- Ga7Ca2Ge (No. 115): r²SCAN+D3(BJ) D(E) averaged from about 0.4 eV below to about 0.4 eV above EF 0.238 states/eV per atom
- AuCo2Sc4 (No. 166): DFT-PBEsol softest optical mode frequency at q = 0 (negative if unstable) 110.1 cm⁻¹